Calculated properties

At the r2SCAN meta-GGA level, CuNiO2 (C2/m) shows a calculated bandgap energy of 0.0 eV. Experimentally, CuNiO2 (phase not stated) has a band gap of 2.4 eV (sol-gel film on p-Si).
According to DFT-LDA, Ti2Cu2Si2AsP (P4mm) has a calculated bandgap energy of 0.0 eV.
According to DD-RSH-CAM, KLi2AsS4 (I-42m) has a calculated bandgap energy of 4.0 eV.
According to HSE06 hybrid DFT, LaYCu2O4 (P-3m1) has a calculated bandgap energy of 3.9 eV.
At the DFT (PBEsol) level, V6WSn (Pm-3) (on the lattice of V6WGe) shows a calculated bandgap energy of 0.0 eV.
According to HSE06 hybrid DFT, HgTl2PbBr4 (C2/m) (-2.25% biaxial strain in the (010) plane) has a calculated bandgap energy of 2.4 eV.
At the r²SCAN0 level, CsBeP (P-6m2) shows a calculated bandgap energy of 2.3 eV.
At the revM06 level, In2S2Se (Immm) shows a calculated bandgap energy of 2.6 eV.
At the DFT (PBEsol) level, RbCdYF6 (P312) shows a calculated bandgap energy of 5.1 eV.
At the DFT-LDA level, WGe (P213) shows a calculated bandgap energy of 0.0 eV.
According to HSE06 hybrid DFT, Sr2CuO4 (I4/mmm) (at 16 GPa) has a calculated bandgap energy of 0.0 eV.
According to HSE06 hybrid DFT, scheelite CaWO4 (+1.5% shear strain between [001] and [110]) has a calculated bandgap energy of 5.7 eV.
At the GLLB-SC level, ordered Mg0.25Hg0.75S (P-4m2) shows a calculated bandgap energy of 1.0 eV.
At the HISS level, NaLiO (Cmmm) shows a calculated bandgap energy of 3.9 eV.
According to HSE06 hybrid DFT, MgAgCu2 (I4/mmm) has a calculated bandgap energy of 0.0 eV.
According to HSE06 hybrid DFT, Si2GeSSe5 (P3m1) has a calculated bandgap energy of 0.7 eV.
According to HSE06 hybrid DFT, CdY3C (Pm-3m) has a calculated bandgap energy of 0.0 eV.
At the r²SCAN+D3(BJ)+SOC level, La2Y2GePTe2 (P2/m) shows a calculated bandgap energy of 0.0 eV.
According to HSE06 hybrid DFT, AuCu I (-1% uniaxial strain along [100]) has a calculated bandgap energy of 0.0 eV.
At the r2SCAN meta-GGA level, CaTlSbI4Br2 (C2) shows a calculated bandgap energy of 2.5 eV.
At the GAM level, Ba2Ta2Se2OF2 (I4/mmm) (on the lattice of Ba2V2Se2OF2) shows a calculated bandgap energy of 0.0 eV.
According to r²SCAN-L, PdGeTe (F-43m) has a calculated bandgap energy of 0.0 eV.
According to DFT (PBEsol), SrMg2Ti2O7 (Imm2) (at 8 GPa) has a calculated bandgap energy of 2.1 eV.
According to HISS, Cu2AlBS4 (I-4) (+0.8% biaxial strain in the (001) plane) has a calculated bandgap energy of 3.4 eV.
At the HSE06 hybrid DFT level, Zn3Al (P-6m2) shows a calculated bandgap energy of 0.0 eV.
At the HSE06 hybrid DFT level, Nb2W3Mo4 (P-3m1) (-0.5% biaxial strain in the (0001) plane) shows a calculated bandgap energy of 0.0 eV.
According to r²SCAN+rVV10, Zr2AuAl2 (P4/mbm) has a calculated bandgap energy of 0.0 eV.
According to r2SCAN meta-GGA, YLuO3 (Pnma) (+1.5% biaxial strain in the (001) plane) has a calculated bandgap energy of 4.9 eV.
According to r²SCAN+rVV10, VPtNi (P-6m2) has a calculated bandgap energy of 0.0 eV.
At the HISS level, Ag8Al (I4/mmm) (+3% biaxial strain in the (110) plane) shows a calculated bandgap energy of 0.0 eV.
At the vdW-DF-cx level, Si7C (Amm2) (+3.38% shear strain between [100] and [001]) shows a calculated bandgap energy of 0.0 eV.
According to HSE06 hybrid DFT, BaSI (Immm) has a calculated bandgap energy of 3.3 eV.